Calculated properties

Q: What does HSE06 on r2SCAN+rVV10 geometries give for antipolar Pbca-Hf0.5Zr0.5O2 with 6.25% of the host cations replaced by lutetium and 1.56% of the oxygen sites left vacant to compensate (clamped to the polar phase's (001) plane at +2% biaxial strain, in its own lowest orientation, one quasi-random Hf15Zr15Lu2O63 cell) (remark: not checked against measurements)?
A: The energy relative to the polar Pca21 film is -12.7 meV per formula unit.

Q: What does r2SCAN+rVV10 give for monoclinic (P21/c) HfO2 with Be on 3.12% of the cation sites and compensating vacancies on 1.56% of the O sites (clamped to the polar phase's (111) plane at +2% biaxial strain, in its own lowest orientation, one quasi-random Hf31BeO63 cell) (remark: not checked against measurements)?
A: The energy relative to the polar Pca21 film is -19.3 meV per formula unit.

Task: estimate the r2SCAN+rVV10 result for baddeleyite-type (P21/c) Hf0.5Zr0.5O2 with 1.56% of O sites left empty and no charge compensation of the vacancies (clamped to the polar phase's (111) plane at +2% biaxial strain, in its own lowest orientation, one quasi-random Hf16Zr16O63 cell) (remark: not checked against measurements).
Answer: energy relative to the polar Pca21 film -14.5 meV per formula unit

Q: What does PBEsol give for tetragonal (P42/nmc) Hf0.5Zr0.5O2 with Y on 6.25% of the cation sites and Ta on 6.25% of the cation sites (clamped to the polar phase's (001) plane at -2% biaxial strain, in its own lowest orientation, one quasi-random Hf14Zr14Y2Ta2O64 cell) (remark: the same calculation in r2SCAN+rVV10 missed its lab check)?
A: The energy relative to the polar Pca21 film is 24.8 meV per formula unit.

Q: What does HSE06 on r2SCAN+rVV10 geometries give for Ti:HfO2 in the antipolar Pbca phase, 6.25 cation% Ti (clamped to the polar phase's (001) plane at +1% biaxial strain, in its own lowest orientation, one quasi-random Hf30Ti2O64 cell) (remark: not checked against measurements)?
A: The energy relative to the polar Pca21 film is -5.6 meV per formula unit.

Task: estimate the PBEsol result for monoclinic (P21/c) HfO2 with Ti on 12.5% of the cation sites (clamped to the polar phase's (111) plane at 0% biaxial strain, in its own lowest orientation, one quasi-random Hf28Ti4O64 cell) (remark: not checked against measurements; the monoclinic phase is strongly distorted).
Answer: energy relative to the polar Pca21 film 12.7 meV per formula unit

Q: What does HSE06 on r2SCAN+rVV10 geometries give for P42/nmc tetragonal ZrO2, Nd on 6.25% of cation sites, compensating O vacancies on 1.56% of O sites (clamped to the polar phase's (001) plane at -2% biaxial strain, in its own lowest orientation, one quasi-random Zr30Nd2O63 cell) (remark: the same calculation in r2SCAN+rVV10 missed its lab check)?
A: The energy relative to the polar Pca21 film is -4.3 meV per formula unit.

Q: What does HSE06 on r2SCAN+rVV10 geometries give for antipolar orthorhombic (Pbca) HfO2 with Lu on 6.25% of the cation sites and compensating vacancies on 1.56% of the O sites (clamped to the polar phase's (111) plane at +2% biaxial strain, in its own lowest orientation, one quasi-random Hf30Lu2O63 cell) (remark: not checked against measurements)?
A: The energy relative to the polar Pca21 film is -5.0 meV per formula unit.

Task: estimate the r2SCAN result for P42/nmc tetragonal ZrO2, Ga on 6.25% of cation sites, compensating O vacancies on 1.56% of O sites (clamped to the polar phase's (001) plane at -2% biaxial strain, in its own lowest orientation, one quasi-random Zr30Ga2O63 cell) (remark: the same calculation in r2SCAN+rVV10 missed its lab check).
Answer: energy relative to the polar Pca21 film -7.6 meV per formula unit

Q: What does r2SCAN give for P42/nmc-phase Hf0.5Zr0.5O2 (tetragonal) (clamped to the polar phase's (011) plane at 0% biaxial strain, in its own lowest orientation, one quasi-random Hf16Zr16O64 cell) (remark: the same calculation in r2SCAN+rVV10 missed its lab check)?
A: The energy relative to the polar Pca21 film is 59.3 meV per formula unit.

Task: estimate the HSE06 on r2SCAN+rVV10 geometries result for N-substituted t-phase Hf0.5Zr0.5O2 (space group P42/nmc), 3.12% of anion sites N, 1.56% of O sites vacant for charge compensation (clamped to the polar phase's (001) plane at -2% biaxial strain, in its own lowest orientation, one quasi-random Hf16Zr16O61N2 cell) (remark: the same calculation in r2SCAN+rVV10 missed its lab check).
Answer: energy relative to the polar Pca21 film 22.7 meV per formula unit

Task: estimate the r2SCAN+rVV10 result for La-doped m-HfO2 (P21/c), 6.25 cat% La, with 1.56% compensating O vacancies (clamped to the polar phase's (001) plane at +2% biaxial strain, in its own lowest orientation, one quasi-random Hf30La2O63 cell) (remark: not checked against measurements).
Answer: energy relative to the polar Pca21 film -42.0 meV per formula unit